Simulation summary

| Crystal | Theory | Metal–substrate distance [Å] |
|---|---|---|
| Hf(0001) on W-ended WC(0001) (tungsten carbide structure) | r2SCAN+rVV10 | 2.47 |
| Ru(0001) on CdF2(111) (fluorite structure) | r2SCAN+rVV10 | 2.10 |
| Ta(110)/YF3(001) (β-YF3 structure) | r2SCAN+rVV10 | 2.16 |
| Os(0001)/La2SiO5(−101) (X1 oxyorthosilicate structure) | r2SCAN+rVV10 | 2.11 |
| Pt(111) on Si3N4(0001) (β-silicon nitride structure) | r2SCAN+rVV10 | 1.66 |
| CuZn(110)/LaScO3(001) (orthorhombic perovskite structure) | r2SCAN+rVV10 | 2.10 |
| Co(0001)/NaCl(110) (rock salt structure) | r2SCAN+rVV10 | 2.43 |
| Cu(001)/BaO-ended BaZrO3(001) (cubic perovskite structure) | r2SCAN+rVV10 | 2.44 |
| Rh(111)/LaOBr(001) (matlockite structure) | r2SCAN+rVV10 | 2.59 |
| Y(0001) on MgO(001) (rock salt structure) | r2SCAN+rVV10 | 2.59 |
| Ir(001) on ZrO2(101) (tetragonal zirconia structure) | r2SCAN+rVV10 | 1.56 |
| CuAu(101)/Li3PO4(110) (lithiophosphate structure) | r2SCAN+rVV10 | 2.30 |
| Pd(111)/LiNbO3(11−20) (lithium niobate structure) | r2SCAN+rVV10 | 1.80 |
| Ir(001) on ZnO(11−20) (wurtzite structure) | r2SCAN+rVV10 | 1.97 |
| Tl(0001)/AlF3(11−20) (rhombohedral trifluoride structure) | r2SCAN+rVV10 | 2.85 |
| In(101) on Zr-ended CaZrO3(010) (orthorhombic perovskite structure) | r2SCAN+rVV10 | 2.57 |
| TiN(001)/YOF(0001) (rhombohedral oxyfluoride structure) | r2SCAN+rVV10 | 2.29 |
| CoAl(110)/ZrO2(101) (tetragonal zirconia structure) | r2SCAN+rVV10 | 1.50 |
| Al(111)/NaF(110) (rock salt structure) | r2SCAN+rVV10 | 2.39 |
| Pd(111)/Li2SiO3(100) (lithium metasilicate structure) | r2SCAN+rVV10 | 2.29 |
| Mo(110)/BaF2(110) (fluorite structure) | r2SCAN+rVV10 | 2.33 |
| W(110)/BN(0001) (layered boron nitride structure) | r2SCAN+rVV10 | 1.98 |
| Mo(110) on HfO2(100) (polar orthorhombic hafnia structure) | r2SCAN+rVV10 | 1.50 |
| Cu(001)/HfO2(111) (baddeleyite structure) | r2SCAN+rVV10 | 1.62 |